Computed values

formula  case  theory  remark  q(EF = E_VBM), Al₀.₂₅Ga₀.₇₅N [e]  stable charge q at the Al₀.₂₅Ga₀.₇₅N conduction-band edge Fermi level position [e]
(V_N + Cl) near the interface of polar-oriented Al₀.₂₅Ga₀.₇₅N with overlying Si₃N₄  Al₀.₂₅Ga₀.₇₅N(0001) metal face/a-Si₃N₄ interface 1, 1.2 Å into the Si₃N₄  HISS  one site in one model; shallow levels aren't counted; includes a wider rearrangement of the stack  2  0.00